PET-OMat-S (machine-learned potential) gives Cr4Co2CAs (P-3m1) an isotropic shear modulus μ (Hill approximation) of 58.04 GPa, a VRH-averaged elastic modulus E of 158.4 GPa, a c11 of 257.8 GPa, a c12 of 177.0 GPa, a c13 of 130.2 GPa and a c33 of 369.9 GPa. DFT-PBEsol predicts that K3ClBr2 (P-3m1) has an isotropic shear modulus μ (Hill approximation) of 8.71 GPa, a VRH-averaged elastic modulus E of 22.17 GPa, a c11 of 27.26 GPa, a c12 of 9.02 GPa and a c13 of 12.66 GPa. rigid-ion Morse (force field) predicts that Zn2SnSiO6 (R3) has an isotropic shear modulus μ (Hill approximation) of 95.92 GPa, a VRH-averaged elastic modulus E of 250.9 GPa, a c11 of 372.6 GPa, a c12 of 146.9 GPa, a c13 of 135.5 GPa and a c33 of 378.9 GPa. DFT-r2SCAN gives Ba2ZrO2Se2 (I4/mmm) (on the lattice of Sr2ZrO2Se2) an isotropic shear modulus μ (Hill approximation) of 53.35 GPa, a VRH-averaged elastic modulus E of 137.3 GPa, a c11 of 228.9 GPa, a c12 of 121.7 GPa and a c13 of 40.32 GPa. PET-OMat-S+D3(BJ) (machine-learned potential) gives KCaHgSb (P4̄3m) (lattice fixed to that of KBaHgSb) an isotropic shear modulus μ (Hill approximation) of 11.79 GPa, a VRH-averaged elastic modulus E of 26.93 GPa, a c11 of 35.03 GPa, a c12 of 1.31 GPa, a c44 of 9.24 GPa and a Poisson's ratio from the Hill-averaged bulk and shear moduli of 0.142. SevenNet-l3i5 (machine-learned potential) gives Y₂Pt₃Pd₃ (Pmmm) an isotropic shear modulus μ (Hill approximation) of 51.66 GPa, a VRH-averaged elastic modulus E of 138.7 GPa, a Poisson's ratio from the Hill-averaged bulk and shear moduli of 0.342, a longitudinal acoustic velocity (polycrystalline average) of 4.114 km/s, a polycrystalline transverse sound velocity of 2.015 km/s and an elastic Debye temperature θD of 258.7 K. MACE-MPA-0 (machine-learned potential) gives NaAgGa₂S₄ (I4̄2m) an isotropic shear modulus μ (Hill approximation) of 16.68 GPa, a VRH-averaged elastic modulus E of 45.14 GPa, a c11 of 62.65 GPa, a c12 of 46.64 GPa, a c13 of 39.80 GPa and a c33 of 85.33 GPa. DFT-PBEsol gives InGa3P3Sb (P3m1) an isotropic shear modulus μ (Hill approximation) of 35.90 GPa, a VRH-averaged elastic modulus E of 91.34 GPa, a c11 of 115.8 GPa, a c12 of 48.34 GPa, a c13 of 31.80 GPa and a c33 of 146.6 GPa. SevenNet-0 (machine-learned potential) predicts that NbMoNi₂Co₄ (Cmmm) has an isotropic shear modulus μ (Hill approximation) of 58.59 GPa, a VRH-averaged elastic modulus E of 161.2 GPa, a Poisson's ratio from the Hill-averaged bulk and shear moduli of 0.376, a longitudinal acoustic velocity (polycrystalline average) of 5.613 km/s, a polycrystalline transverse sound velocity of 2.504 km/s and an elastic Debye temperature θD of 367.0 K. DFT-r2SCAN gives CdHg₃Se₄ (R3m) an isotropic shear modulus μ (Hill approximation) of 13.90 GPa, a VRH-averaged elastic modulus E of 38.18 GPa, a c11 of 74.39 GPa, a c12 of 41.23 GPa, a c13 of 36.07 GPa and a c33 of 78.33 GPa. vdW-DF-C09 predicts that GeBr₂ (P3̄m1) has an isotropic shear modulus μ (Hill approximation) of 11.90 GPa, a VRH-averaged elastic modulus E of 30.40 GPa, a c11 of 47.80 GPa, a c12 of 14.65 GPa and a c13 of 13.79 GPa. PET-OMat-S (machine-learned potential) gives MnCo₂Zn (Fm3̄m) an isotropic shear modulus μ (Hill approximation) of 73.96 GPa, a VRH-averaged elastic modulus E of 193.7 GPa, a c11 of 212.1 GPa, a c12 of 147.7 GPa, a c44 of 127.7 GPa and a Poisson's ratio from the Hill-averaged bulk and shear moduli of 0.309.